Computed values

In the lab, CaSnO3 (perovskite type, Pnma) shows a density of 5.572 g/cm³ (X-ray cell volume). When CaSnO3 (No. 148) is calculated with r2SCAN, the density is 5.14 g/cm^3, the decomposition energy (negative if stable) is 13 meV atom⁻¹ and the E_coh per atom is 5.26 eV/atom.
We ran r2SCAN on Y8RhSe7 (Cmmm) and found that its formation enthalpy is -1.88 eV/atom.